Computed values

[PBEsol ΔSCF on r²SCAN+rVV10 geometries] amorphous Al2O3 with 7.2 OH per nm², surface O atom (bonded to 2 H and Al; 0.1 Å below the adsorbate-free surface's top heavy atom) beside reacted HCl (split into Cl (on Al) and H (on O)), coverage 0.90 per nm² (remark: its lab check passed, but had no case like this; one small patch, and a learned potential made the glass; the surface is metastable, as it has a lower form; other products may be lower): E_B(O 1s) (adsorbate-free surface E_vac = 0, calibrated to one experimental line) = 540.54 eV, binding energy offset of the oxygen 1s photoemission peak from the substrate's own peak = 4.50 eV
[PBEsol ΔSCF on r²SCAN+rVV10 geometries] α-cristobalite SiO2(101) with 4.9 Si-H per nm², O atom (in OH; bonded to H, and to Si of the surface) of reacted atomic O (turned into OH (with H from the slab, on Si)), adsorption density 0.61 nm⁻² (remark: its lab check passed, but had no case like this; other products may be lower): E_B(O 1s) (adsorbate-free surface E_vac = 0, calibrated to one experimental line) = 538.52 eV, binding energy offset of the oxygen 1s photoemission peak from the substrate's own peak = 0.81 eV
[HSE06 ΔSCF on r²SCAN+rVV10 geometries] amorphous HfO2 with a surface OH density of 6.7 nm⁻², surface O atom (bonded to 2 H and Hf; donating an H bond to F; 0.4 Å above the adsorbate-free surface's top heavy atom) beside intact adsorbed MoF6, adsorption density 0.84 nm⁻² (remark: its lab check passed, but had no case like this; one small patch, and a learned potential made the glass; partly dissociated, with a bond stretched by over 18%; a bond of the surface opens): E_B(O 1s) (adsorbate-free surface E_vac = 0, calibrated to one experimental line) = 538.83 eV, binding energy offset of the oxygen 1s photoemission peak from the substrate's own peak = 4.48 eV
[PBEsol ΔSCF on r²SCAN+rVV10 geometries] Ir(111)-(2×2) with 0.25 ML of O in fcc sites, O atom (bonded to O, and to 2 Ir of the surface) of intact adsorbed O3, adsorption density 0.98 nm⁻² (remark: at best metastable, as a reacted form is lower): O 1s binding energy (referenced to the Fermi level, calibrated to one measured line) = 531.94 eV
[r²SCAN ΔSCF on r²SCAN+rVV10 geometries] Ru(0001), with a quarter layer of O in hcp hollows (2×2), surface O atom (bonded to 2 Ru, and to Hf of the adsorbate; 0.5 Å above the adsorbate-free surface's top heavy atom) beside intact adsorbed HfBr4, coverage 0.99 per nm² (remark: its lab check passed, but had no case like this; partly dissociated, with a bond stretched by over 18%; a bond of the surface opens): O 1s binding energy (referenced to the Fermi level, calibrated to one measured line) = 529.96 eV
[r²SCAN ΔSCF on r²SCAN+rVV10 geometries] hydroxylated monoclinic ZrO2(-111) surface (4.5 bridging OH/nm²), surface O atom (bonded to H and Zr, and to Si of the adsorbate; 0.9 Å above the adsorbate-free surface's top heavy atom) beside reacted SiHCl3 (split into Cl2HSi (on O and Zr) and Cl (on Zr)), adsorption density 0.75 nm⁻² (remark: its lab check passed, but had no case like this; other products may be lower): E_B(O 1s) (adsorbate-free surface E_vac = 0, calibrated to one experimental line) = 537.27 eV, binding energy offset of the oxygen 1s photoemission peak from the substrate's own peak = 2.61 eV, O 1s XPS shift due to initial-state effects, measured from the substrate's own peak = 1.21 eV, screening component of the substrate-referenced oxygen 1s binding-energy shift = 1.40 eV
[PBEsol ΔSCF on r²SCAN+rVV10 geometries] bare CoSi2(111), ending in a Si-Co-Si trilayer, O atom (in C2H3O; bonded to C, and to Si of the surface) of reacted acetic acid (split into C2H3O (on Co and Si) and OH (on Si)), coverage 0.91 per nm² (remark: its lab check passed, but had no case like this; other products may be lower): O 1s binding energy (referenced to the Fermi level, calibrated to one measured line) = 531.84 eV
[PBEsol ΔSCF on r²SCAN+rVV10 geometries] bare AlN(10-10), O atom (in CH3O; bonded to C, and to Al of the surface) of reacted MeOH (split into CH3O (on Al) and H (on N)), coverage 1.08 per nm² (remark: its lab check passed, but had no case like this; other products may be lower): E_B(O 1s) (adsorbate-free surface E_vac = 0, calibrated to one experimental line) = 535.58 eV
[PBEsol ΔSCF on r²SCAN+rVV10 geometries] O-covered Mo(110) (0.50 ML, threefold sites, 2×1), O atom (bonded to C, and to 2 Mo of the surface) of intact adsorbed acetone, adsorption density 0.89 nm⁻²: O 1s binding energy (referenced to the Fermi level, calibrated to one measured line) = 532.73 eV
[PBEsol ΔSCF on r²SCAN+rVV10 geometries] adsorbate-free Si(100) with buckled Si-Si dimers in a p(2×2) arrangement, O atom (bonded to C, and to Si of the surface) of intact adsorbed acetic acid, adsorption density 0.85 nm⁻²: E_B(O 1s) (adsorbate-free surface E_vac = 0, calibrated to one experimental line) = 536.22 eV
[PBEsol ΔSCF on r²SCAN+rVV10 geometries] clean surface of InGaZnO4 in the amorphous phase, surface O atom (bonded to Ga and In, and to Zn of the adsorbate; 1.1 Å below the adsorbate-free surface's top heavy atom; one of 2 alike) beside reacted ZnMe2 (split into CH3Zn (on O) and CH3 (on In)), adsorption density 0.86 nm⁻² (remark: its lab check passed, but had no case like this; one small patch, and a learned potential made the glass; other products may be lower): E_B(O 1s) (adsorbate-free surface E_vac = 0, calibrated to one experimental line) = 536.12 eV, binding energy offset of the oxygen 1s photoemission peak from the substrate's own peak = 0.03 eV
[r²SCAN ΔSCF on r²SCAN+rVV10 geometries] bare (110) face of NiAl, O atom (in C5O5W; bonded to C, and to Al of the surface) of reacted W(CO)6 (split into C5O5W (on Al and Ni) and CO (on Ni)), adsorption density 1.08 nm⁻² (remark: its lab check passed, but had no case like this; other products may be lower): O 1s binding energy (referenced to the Fermi level, calibrated to one measured line) = 531.78 eV